Task: estimate the r2SCAN+rVV10 result for a neutral O vacancy (next to 2 Cr and 4 Mg) in Mg6VCrO8 in P4/mmm (32-atom cell, from the pure elements).
Answer: formation energy 6.00 eV

Task: estimate the BLYP result for a neutral native calcium interstitial (Ca(i)) in Ca5P3H in P63/mcm (36-atom cell, from the pure elements) (remark: doubtful: it includes the strain energy of another functional's geometry).
Answer: formation energy 3.39 eV

Task: estimate the PET-OMat-S (machine-learned potential) result for a neutral vacancy on the gallium sublattice (VGa) in Ta5GaSi2 (tantalum gallium silicide) in I4/mcm (32-atom cell, from the pure elements).
Answer: formation energy 3.39 eV

Task: estimate the DFT-HSE06 result for a neutral vacancy on the silver sublattice (VAg) in AgGaBr2I2 in P1 (30-atom cell, from the pure elements) (remark: doubtful: it includes the strain energy of another functional's geometry).
Answer: formation energy 1.98 eV

Q: What does PET-OMat-S (machine-learned potential) give for a neutral Ta vacancy (site 2 of 3) in Hf2Ta3VC6 in P3m1 (48-atom cell, from the pure elements)?
A: The formation energy is 5.03 eV.

Task: estimate the BEEF-vdW result for a neutral vacancy on the zinc sublattice (VZn) (site 3 of 3) in Sr2Zn4AlGe3 (strontium zinc aluminum germanide) in P-4m2 (30-atom cell, from the pure elements) (remark: doubtful: it includes the strain energy of another functional's geometry).
Answer: formation energy 0.51 eV

Q: What does MACE-MPA-0 (machine-learned potential) give for neutral copper on the zinc site (CuZn) in intermetallic Hf3Cu2Zn3 in P-62m (24-atom cell, from the pure elements) (remark: doubtful: it relaxed to a cell whose proportions differ from the given one's by over 8%)?
A: The formation energy is 0.23 eV.

Q: What does optB88-vdW give for a neutral native molybdenum interstitial (Mo(i)) in NbMo2ReS8 (niobium molybdenum rhenium sulfide) in Pmm2 (24-atom cell, from the pure elements) (remark: doubtful: it includes the strain energy of another functional's geometry)?
A: The formation energy is 0.61 eV.

Q: What does r2SCAN+rVV10 give for a neutral hydrogen interstitial defect (H(i)) in PbP2O6 in P21/c (72-atom cell, from the pure elements)?
A: The formation energy is 2.53 eV.

Q: What does rVV10 give for a neutral vacancy on the hafnium sublattice (VHf) (next to 3 S) in Hf3S3Se2Te in P3m1 (36-atom cell, from the pure elements)?
A: The formation energy is 4.25 eV.

Task: estimate the r2SCAN+SOC result for a neutral vacancy on the ruthenium sublattice (VRu) in Ru2GeSn in P4/mmm (32-atom cell, from the pure elements).
Answer: formation energy 0.79 eV

Task: estimate the PET-OMat-S+D3(BJ) (machine-learned potential) result for a neutral vacancy on the sulfur sublattice (VS) (site 6 of 7) in ZrSn3S7Se in Pm (36-atom cell, from the pure elements).
Answer: formation energy 1.87 eV

Q: What does PET-OMat-S (machine-learned potential) give for a neutral vacancy on the yttrium sublattice (VY) in intermetallic Y2Co2Ga in P4/mbm (30-atom cell, from the pure elements) (remark: doubtful: it relaxed to a cell whose proportions differ from the given one's by over 8%)?
A: The formation energy is 3.15 eV.

Q: What does DFT-HSE06 give for a neutral vacancy on the strontium sublattice (VSr) (12-fold site) in Sr3Pd4Sb4 (strontium palladium antimonide) in Immm (33-atom cell, from the pure elements) (remark: doubtful: it includes the strain energy of another functional's geometry)?
A: The formation energy is 3.91 eV.

Q: What does MACE-MPA-0 (machine-learned potential) give for neutral copper on the germanium site (CuGe) in BaYCu2Ge2 (barium yttrium copper germanide) in P-3m1 (24-atom cell, from the pure elements)?
A: The formation energy is 1.32 eV.

Q: What does DFT (LDA) give for a neutral oxygen interstitial defect (O(i)) in Cu9Al2Ge (copper aluminum germanide) in P4/mmm (48-atom cell, from the pure elements) (remark: doubtful: it includes the strain energy of another functional's geometry)?
A: The formation energy is -1.48 eV.

Task: estimate the MACE-MPA-0 (machine-learned potential) result for a neutral vacancy on the germanium sublattice (VGe) (site 6 of 6) in SnGe6STe6 in Cm (42-atom cell, from the pure elements).
Answer: formation energy -0.21 eV

Q: What does DFT-r2SCAN give for a neutral vacancy on the nitrogen sublattice (VN) (site 1 of 3) in HfTa5N6 (hafnium tantalum nitride) in P-3m1 (48-atom cell, from the pure elements)?
A: The formation energy is 3.42 eV.

Q: What does SOGGA give for a neutral vacancy on the bromine sublattice (VBr) (14-fold site) in BaHBr2 in P2/m (32-atom cell, from the pure elements) (remark: doubtful: it includes the strain energy of another functional's geometry)?
A: The formation energy is 4.07 eV.

Task: estimate the DFT-HSE06 result for neutral zirconium on the hafnium site (ZrHf) in intermetallic HfZr3 in Pmm2 (32-atom cell, Hf-rich) (remark: doubtful: it includes the strain energy of another functional's geometry).
Answer: formation energy 0.00 eV

Task: estimate the DFT-PBEsol result for a neutral vacancy on the zinc sublattice (VZn) (site 7 of 7) in Zn7Se5Te2 in R3m (42-atom cell, from the pure elements).
Answer: formation energy 2.96 eV

Task: estimate the DFT-HSE06 result for a neutral Hf vacancy (site 2 of 2) in Hf3Co2Ni2Si5 in Pmm2 (24-atom cell, from the pure elements) (remark: doubtful: it includes the strain energy of another functional's geometry).
Answer: formation energy 1.83 eV

Task: estimate the PET-OMAD-S (machine-learned potential) result for neutral aluminum on the vanadium site (Al(V)) in intermetallic V2CuAl in P4/mmm (32-atom cell, from the pure elements).
Answer: formation energy -0.10 eV

Q: What does r2SCAN+rVV10 give for neutral molybdenum on the niobium site (MoNb) (site 2 of 2) in ZrNb2MoS8 (zirconium niobium molybdenum sulfide) in P3m1 (36-atom cell, from the pure elements) (remark: doubtful)?
A: The formation energy is 0.97 eV.

Task: estimate the DFT-r2SCAN result for neutral gallium on the magnesium site (GaMg) in intermetallic MgPd2Ga in P4/mmm (32-atom cell, from the pure elements).
Answer: formation energy 0.41 eV

Task: estimate the DFT (LDA) result for a neutral vacancy on the phosphorus sublattice (VP) (6-fold site) in Sc3Ni4P4 (scandium nickel phosphide) in C2/m (33-atom cell, from the pure elements) (remark: doubtful: it includes the strain energy of another functional's geometry).
Answer: formation energy 4.02 eV

Task: estimate the DFT-r2SCAN result for a neutral oxygen interstitial defect (O(i)) in intermetallic Pt3Ni5 in Cmmm (32-atom cell, Pt-rich).
Answer: formation energy 0.13 eV

Q: What does DFT-r2SCAN give for a neutral vacancy on the vanadium sublattice (v(V)) in perovskite KVF3 in Pm-3m (40-atom cell, from the pure elements) (remark: not the ground state; doubtful: the run may have ended in a false, metastable or unconverged electronic or spin state)?
A: The formation energy is 0.96 eV.

Q: What does PET-OMat-S+D3(BJ) (machine-learned potential) give for a neutral vacancy on the cadmium sublattice (VCd) in Cd4Hg2S5Te in C222 (24-atom cell, from the pure elements)?
A: The formation energy is 3.17 eV.

Q: What does DFT-PBEsol give for a neutral vacancy on the gold sublattice (VAu) (8-fold site) in intermetallic Sc4PtAu3 in Pmmm (32-atom cell, from the pure elements)?
A: The formation energy is 1.91 eV.

Q: What does PET-OMat-S (machine-learned potential) give for a neutral vacancy on the palladium sublattice (VPd) (next to 6 In and 3 La) in intermetallic LaPdIn in P31m (27-atom cell, from the pure elements)?
A: The formation energy is 1.56 eV.

Task: estimate the MS-PBEl result for a neutral vacancy on the oxygen sublattice (VO) (6-fold site) in BaTa2O6 (barium tantalum oxide) in P4/mmm (36-atom cell, from the pure elements) (remark: doubtful: it includes the strain energy of another functional's geometry).
Answer: formation energy 5.52 eV